At the DFT-LDA level, AlCs₂I₆Na (P-3m1, trigonal) shows an average electron effective mass of 0.47 mₑ.
At the r2SCAN meta-GGA level, Br₄Cs₂F₂Ti (C2/m, monoclinic) (remark: doubtful) shows an average electron effective mass of 2.74 mₑ.
At the AM05 level, Pd₂Si₂TiZr (R3m, rhombohedral) shows an average electron effective mass of 0.90 mₑ.
According to vdW-DF-C09, rock-salt RbF (Fm-3m) (-1% uniaxial strain along [001]) has an average electron effective mass of 0.46 mₑ.